DFT results

Be1 Cd4 Te5 [I-4, tetragonal] by DFT-PBEsol => mean electron effective mass 0.09 electron masses
In1 Nb1 Pt1 [F-43m, cubic] by DFT-r2SCAN => mean electron effective mass 0.16 electron masses
Sn4S7Te [R3m] by HISS => mean electron effective mass 0.36 electron masses
Al4 Ga1 In1 Sb6 [P3m1, trigonal] by HLE17 => mean electron effective mass 0.05 electron masses
GaAl2Te3 [C2/m] by r2SCAN+D4 => mean electron effective mass 0.37 electron masses
Mg1 O6 Sc2 Si1 [R3, rhombohedral] by DFT-r2SCAN => mean electron effective mass 2.55 electron masses
Cu2 Hg1 S4 Si1 [I-42m, tetragonal] by DFT-PBEsol => mean electron effective mass 0.13 electron masses
C8 Pb1 Si7 [P-4m2, tetragonal] by optB88-vdW => mean electron effective mass 0.34 electron masses
Al2 Ga2 Se5 Te1 [Cm, monoclinic] by r2SCAN+D3(BJ) => mean electron effective mass 0.40 electron masses
Bi1 Na2 O6 Ta1 [Fm-3m, cubic] by DFT-r2SCAN => mean electron effective mass 0.28 electron masses
Sb1 Se3 Si1 [R-3, rhombohedral] by rVV10 (remark: doubtful: the gap is so narrow that the bands may be inverted) => mean electron effective mass 0.11 electron masses
Al3 Ga1 S4 Se2 [Cm, monoclinic] by vdW-DF3-opt1 => mean electron effective mass 0.42 electron masses
Ba1 Bi2 Na2 Sr1 [P-4m2, tetragonal] by r2SCAN+D3(BJ) => mean electron effective mass 0.16 electron masses
Al1 As2 Ga2 N1 [Imm2, orthorhombic] by DFT-HSE06 => mean electron effective mass 0.07 electron masses
Cl6 In1 Pb1 Sc1 [P312, trigonal] by DFT-r2SCAN => mean electron effective mass 3.63 electron masses
MgZrIrIn [F-43m] by DFT-PBEsol => mean electron effective mass 1.05 electron masses
In1 Sc1 Te3 [P21/m, monoclinic] by DFT-r2SCAN (remark: doubtful) => mean electron effective mass 0.43 electron masses
Al4 As1 P3 [Pmm2, orthorhombic] by DFT-HSE06 => mean electron effective mass 0.30 electron masses
K1 Li1 Te1 [P-6m2, hexagonal] by DFT-PBEsol => mean electron effective mass 0.25 electron masses
Cl4 F4 K1 Rb3 [Amm2, orthorhombic] by WC => mean electron effective mass 1.61 electron masses
lanthanum sesquitelluride [R-3c, rhombohedral] by DFT-HSE06 => mean electron effective mass 0.78 electron masses
Br1 Cl1 N1 [P-1, triclinic] by DFT (LDA) (remark: doubtful) => mean electron effective mass 1.84 electron masses
B2 C1 S1 [I-42d, tetragonal] by DFT-PBEsol => mean electron effective mass 0.35 electron masses
Al1 As3 Ga1 In1 [P3m1, trigonal] by r2SCAN+D3(BJ) => mean electron effective mass 0.07 electron masses
Au2 Ba1 P6 Si4 Sr1 [Pm, monoclinic] by r2SCAN+D3(BJ) => mean electron effective mass 0.61 electron masses
NaSr2O6I [R-3] by DFT-r2SCAN => mean electron effective mass 0.60 electron masses
SrSiNb2O8 [C2/m] by DFT-PBEsol => mean electron effective mass 1.80 electron masses
BeZn3TeS3 [R3m] by r2SCAN+D4 => mean electron effective mass 0.28 electron masses
Br5 Cl1 Li2 Re1 [P1, triclinic] by r2SCAN+rVV10 (remark: not the ground state; doubtful) => mean electron effective mass 1.92 electron masses
RbKPtC2 [P3m1] by DFT-r2SCAN => mean electron effective mass 0.28 electron masses
Ba1 S6 W2 [C2/m, monoclinic] by DFT-r2SCAN => mean electron effective mass 0.65 electron masses
Ba1 O8 Pb1 Ti3 [Cm, monoclinic] by DFT-PBEsol => mean electron effective mass 2.12 electron masses